r²SCAN+rVV10 run on α-Bi₄(P₂Se₆)₃ finished: shortest P–Se bond length = 2.18 angstrom, shortest Bi–Se bond length = 2.79 angstrom
r2SCAN run on Rb₂LaMg₃F₁₂ (space group R3̄m) finished: volume = 14.7 Å³/atom
r2SCAN run on Rh₆CuAl₅ (space group Cmmm) finished: Cu-site Vzz = -0.42 ×10²¹ V/m², EFG asymmetry (Cu) = 0.45, Cu quadrupolar coupling constant CQ (absolute value) = 2.25 MHz, highest pure quadrupole resonance frequency of copper = 1.16 MHz
r²SCAN+rVV10 run on Al₂(SO₄)(OH)₃Cl·6H₂O (space group C2/c) finished: number of 3p electrons per aluminum atom in filled states = 0.7, aluminum 3p band centre (filled states only, valence band top at zero) = -4.21 eV, number of 1s electrons per hydrogen atom in filled states = 0.4, hydrogen 1s band centre (filled states only, valence band top at zero) = -6.56 eV, number of 3p electrons per sulfur atom in filled states = 1.2, sulfur 3p band centre (filled states only, valence band top at zero) = -5.63 eV
r2SCAN run on GdNi2As2 (space group I4/mmm) finished: Gd-site Vzz = -2.65 ×10²¹ V/m², EFG asymmetry (Gd) = 0.01, Gd quadrupolar coupling constant CQ (absolute value) = 81.5 MHz, highest pure quadrupole resonance frequency of gadolinium = 40.7 MHz, Ni-site Vzz = 1.47 ×10²¹ V/m², EFG asymmetry (Ni) = 0.02
r2SCAN run on Mg (magnesium metal) (space group P6₃/mmc) finished: perceptual lightness L* = 97, CIELAB red-green coordinate a* = -1, colour coordinate b* = 0.00, C*ab = 1
r²SCAN+rVV10 run on C₁₂H₈Br₂MnN₄ (space group Pnnm) finished: Bader partial charge averaged over Mn sites = 1.39 e, Bader partial charge averaged over C sites = 0.36 e, Bader partial charge averaged over N sites = -1.31 e, Bader partial charge averaged over H sites = 0.11 e, Bader partial charge averaged over Br sites = -0.70 e
r2SCAN run on RaPa(PO4)2 (space group C2/c) finished: electron effective mass for density of states calculations = 37 m_e, 300 K effective density of conduction-band states NC = 5.7e+21 cm⁻³, spacing of the two lowest conduction bands in the spin channel of the CBM = 0.00 eV, DOS effective mass m*_DOS (holes) = 29 m_e, effective density of states for holes at room temperature = 4e+21 cm⁻³
r²SCAN+U+rVV10 run on MnNp2Cl8 (space group C2/m) finished: DOS effective mass m*_DOS (holes) = 13 m_e, effective density of states for holes at room temperature = 1.1e+21 cm⁻³, energy offset ΔE to the next same-spin valence band = 0.00 eV
r2SCAN run on Rb₂ZnNp₃O₁₂ (space group C2/m) finished: volume = 17.3 Å³/atom
r2SCAN run on A15 Nb₃Ga (space group Pm3̄n) finished: Nb-site Vzz = 11.8 ×10²¹ V/m², EFG asymmetry (Nb) = 0.00, Nb quadrupolar coupling constant CQ (absolute value) = 91.5 MHz, highest pure quadrupole resonance frequency of niobium = 15.3 MHz, Ga-site Vzz = 0.00 ×10²¹ V/m²
r2SCAN run on Sr₂Ga₂Sn₃ (space group C2/m) finished: perceptual lightness L* = 80, CIELAB red-green coordinate a* = 1, colour coordinate b* = -3, C*ab = 3
r²SCAN+U run on SrCaCr(PO₄)₂ (space group P1̄) finished: volume = 12.7 Å³/atom
r²SCAN shifted to the HSE06 gap run on Sr3MoO6 (space group P21/c) finished: direct optical absorption onset E_onset at 1 μm⁻¹ = 4.03 eV, calculated absorption onset energy minus bandgap = 0.34 eV, direct optical absorption onset E_onset at 10 μm⁻¹ = 4.26 eV, direct contribution to the absorption coefficient at 589 nm = 0.00 per μm, η_max of an ideal 0.5 μm thick solar cell (direct transitions only) = 0.0 %
r2SCAN run on Mg2Ni6C (space group Fm-3m) finished: Mg-site Vzz = 0.00 ×10²¹ V/m², Ni-site Vzz = 1.78 ×10²¹ V/m², EFG asymmetry (Ni) = 0.00, Ni quadrupolar coupling constant CQ (absolute value) = 6.99 MHz, highest pure quadrupole resonance frequency of nickel = 3.50 MHz, C-site Vzz = 0.00 ×10²¹ V/m²
r2SCAN run on ScNbCo (space group C2/m) finished: N_3d(EF) of Sc in states/(eV·Sc atom) = 0.62, N_4d(EF) of Nb in states/(eV·Nb atom) = 0.73, N_3d(EF) of Co in states/(eV·Co atom) = 0.48